Computed values

PBEsol predicts that Ba2PdAg3Ga4 (space group P-4m2) has a compression modulus of 62 GPa.
HSE06 predicts that YZn4Ga2 (space group Cmmm) (at p = 5 GPa) has a compression modulus of 98 GPa.